DFT results

| compound | symmetry | case | method | remark | result |
|---|---|---|---|---|---|
| RbCuO | I4/mmm, #139 | - | Kwant, on bands from HSE06 with spin-orbit coupling | - | zero-bias tunneling resistance 3.83 log₁₀ of Ω cm²; tunneling current density at 0.3 V reverse bias -1.1 log₁₀ of A/cm² |
| chalcopyrite-type ZnGeP2 | - | donors: 5, acceptors: 5, bias: 0.7 | Kwant, on bands from HSE06 with spin-orbit coupling | or more, for an indirect gap, without phonons | zero-bias tunneling resistance 5 log₁₀ of Ω cm² |
| Mg5SeS4 | I4/mmm | - | Kwant, on bands from HSE06 with spin-orbit coupling | or more, for an indirect gap, without phonons | zero-bias tunneling resistance 5 log₁₀ of Ω cm² |
| Cs2PbO2 | P-1, #2 | - | Kwant, on bands from HSE06 with spin-orbit coupling | or more | zero-bias tunneling resistance 5 log₁₀ of Ω cm² |
| rocksaline MgMoN2 | - | plane: (1 1 0), donors: 5, acceptors: 5, bias: 0.3 | Kwant, on bands from HSE06 with spin-orbit coupling | or more, for an indirect gap, without phonons | zero-bias tunneling resistance 5 log₁₀ of Ω cm² |
| hexagonal GaTe | P63/mmc | donors: 10, acceptors: 10, bias: 0.8 | Kwant, on bands from HSE06 with spin-orbit coupling | or more, for an indirect gap, without phonons | zero-bias tunneling resistance 5 log₁₀ of Ω cm² |
| RbZn4P3 | R-3m, #166 | donors: 5, acceptors: 5, bias: 0.3 | Kwant, on bands from HSE06 with spin-orbit coupling | or more, for an indirect gap, without phonons | zero-bias tunneling resistance 5 log₁₀ of Ω cm² |
| wurtzite-derived Zn2PN3 | - | - | Kwant, on bands from HSE06 with spin-orbit coupling | or more, for an indirect gap, without phonons | zero-bias tunneling resistance 5 log₁₀ of Ω cm² |
| AcN | P63mc, #186 | - | Kwant, on bands from HSE06 with spin-orbit coupling | or more, for an indirect gap, without phonons | zero-bias tunneling resistance 5 log₁₀ of Ω cm² |
| Zn2PtO4 | Imma | - | Kwant, on bands from HSE06 with spin-orbit coupling | or more, for an indirect gap, without phonons | zero-bias tunneling resistance 5 log₁₀ of Ω cm² |
| tetragonal SiS2 | I-42d | - | Kwant, on bands from HSE06 with spin-orbit coupling | or more, for an indirect gap, without phonons | zero-bias tunneling resistance 5 log₁₀ of Ω cm² |
| AlSiP | R3m, #160 | plane: (1 0 1), donors: 5, acceptors: 5, bias: 2, permittivity: 27.4 | Kwant, on bands from HSE06 with spin-orbit coupling | or more, for an indirect gap, without phonons, with a chosen permittivity of 27.4 | zero-bias tunneling resistance 5 log₁₀ of Ω cm² |
| Cu3Mg2SbO6 | R-3c, #167 | - | Kwant, on bands from HSE06 with spin-orbit coupling | - | zero-bias tunneling resistance 4.4 log₁₀ of Ω cm²; tunneling current density at 0.3 V reverse bias -2.2 log₁₀ of A/cm² |
| Zn2VN3 | Cmc21, #36 | - | Kwant, on bands from HSE06 with spin-orbit coupling | or more, for an indirect gap, without phonons | zero-bias tunneling resistance 5 log₁₀ of Ω cm² |
| SrMg3SnN4 | Cm, #8 | - | Kwant, on bands from HSE06 with spin-orbit coupling | or more | zero-bias tunneling resistance 5 log₁₀ of Ω cm² |